Simulation summary

r2SCAN meta-GGA gives V_S^× (next to 2 La, 1 Na and 3 Sr) in monoclinic LaNaS4Sr2 in P2/m, no. 10 (supercell of 32 atoms) a mean outward displacement of first-shell atoms from the defect site of 0.007 angstrom and a maximum host-atom displacement of 0.037 angstrom. r2SCAN meta-GGA predicts that a neutral Li vacancy (12-fold site) in Li7AuN2 in Cmmm (40-atom cell) has a mean outward displacement of first-shell atoms from the defect site of -0.001 angstrom and a maximum host-atom displacement of 0.249 angstrom. r2SCAN meta-GGA gives a neutral Sn vacancy in Ti5Sn2 in C2/m (28-atom cell) a mean outward displacement of first-shell atoms from the defect site of -0.081 angstrom and a maximum host-atom displacement of 0.349 angstrom. DFT (PBEsol) predicts that V_Te^× (site 5 of 5) in triclinic CdHg5SeTe5 in P1, no. 1 (supercell of 24 atoms) has a mean outward displacement of first-shell atoms from the defect site of -0.562 angstrom and a maximum host-atom displacement of 3.668 angstrom. r2SCAN meta-GGA gives a neutral P vacancy (site 2 of 5) in In7GaP5As3 in P3m1 (48-atom cell) a mean outward displacement of first-shell atoms from the defect site of -0.274 angstrom and a maximum host-atom displacement of 0.387 angstrom. r2SCAN meta-GGA predicts that V_Ga^× (next to 4 P) in monoclinic Ga3In2P3S3 in Pm, no. 6 (supercell of 33 atoms) has a mean outward displacement of first-shell atoms from the defect site of -0.210 angstrom and a maximum host-atom displacement of 0.322 angstrom. r2SCAN meta-GGA gives Ca_Ga^× (site 2 of 3) in tetragonal Ca2Ga4InPt3 in P-4m2, no. 115 (supercell of 30 atoms) a mean outward displacement of first-shell atoms from the defect site of 0.192 angstrom and a maximum host-atom displacement of 0.203 angstrom. r2SCAN meta-GGA gives Cu_Mn^× in tetragonal CCuMnY2 in P4/mmm, no. 123 (supercell of 30 atoms) (remark: not the ground state) a mean outward displacement of first-shell atoms from the defect site of -0.015 angstrom and a maximum host-atom displacement of 0.036 angstrom. r2SCAN meta-GGA predicts that Ta_Ni^× in rhombohedral NiTa2V3 in R-3m, no. 166 (supercell of 24 atoms) has a mean outward displacement of first-shell atoms from the defect site of 0.065 angstrom and a maximum host-atom displacement of 0.066 angstrom. r2SCAN meta-GGA predicts that V_Ba^× (next to 8 Ba, 5 Ga and 2 Ge) in orthorhombic Ba4Ga3Ge in Pmm2, no. 25 (supercell of 32 atoms) has a mean outward displacement of first-shell atoms from the defect site of 0.007 angstrom and a maximum host-atom displacement of 0.384 angstrom. r2SCAN meta-GGA predicts that Fe_Ga^× in tetragonal Co5FeGa2 in I4/mmm, no. 139 (supercell of 32 atoms) has a mean outward displacement of first-shell atoms from the defect site of -0.027 angstrom and a maximum host-atom displacement of 0.030 angstrom. r2SCAN meta-GGA gives a neutral Ag-on-Cr antisite in Rb2AgCrCl6 in Fm-3m (40-atom cell) a mean outward displacement of first-shell atoms from the defect site of 0.192 angstrom and a maximum host-atom displacement of 0.192 angstrom.